DFT results

Formula	System	Functional	Remark	ΔE_ads (negative means binding) [eV]
WCl6 adsorbed on Si(100)-(2×1), with one Cl on each dimer atom	coverage 0.85 per nm², intact	ωB97M-V//r2SCAN+rVV10	not checked against measurements	-0.40
RuCp2 adsorbed on α-cristobalite SiO2(101) with 4.9 single silanols per nm²	coverage 0.61 per nm², intact	RPA@PBEsol//r2SCAN+rVV10	not checked against measurements	-0.64
HNMe2 adsorbed on β-Si3N4(0001) with 6.0 NH2 and 6.0 NH per nm²	coverage 0.67 per nm², intact	RPA@PBEsol//r2SCAN+rVV10	not checked against measurements	-0.27
InMe3 adsorbed on Ge(100)-(2×1), with one OH and one H on each dimer, and every OH on the same side of the row	coverage 0.78 per nm², intact	HSE06-D3//r2SCAN+rVV10	not checked against measurements; at best metastable, as a reacted form is lower in r2SCAN+rVV10	-1.07